Compound	Symmetry	Theory	Remark	Result
Ca₂NiAg	C2/m, no. 12	r2SCAN meta-GGA	-	D_calc 3.99 g cm⁻³; E_hull (compound itself excluded from the hull) 5 meV atom⁻¹; cohesive energy of the solid 3.13 eV/atom; density of states at the Fermi level 0.62 per eV per atom
MgFe₂Ni₃Sb₃	I4̄m2, no. 119	r2SCAN meta-GGA	-	bulk modulus 113 GPa
Be₄AlC₂HS	P6₃mc, no. 186	r2SCAN meta-GGA	-	calculated smallest direct band-gap energy Eg,dir 3.57 eV
Ta2O2N	P-6m2	r2SCAN meta-GGA	the magnetic order is undecided	magnetic moment 0.15 Bohr magnetons per atom
LuMn₄C₄(110)	I4/m, no. 87	r2SCAN meta-GGA	-	vacuum work function 3.58 eV
La10Co7Ga3	Pmc21	r2SCAN meta-GGA	-	bulk modulus 49 GPa
Si2Te	Cmcm	r²SCAN+rVV10	-	formation energy per atom 0.00 eV/atom
ScZn₂Ga	P4/mmm, no. 123	r2SCAN meta-GGA	-	cell volume per atom 16.4 Å³/atom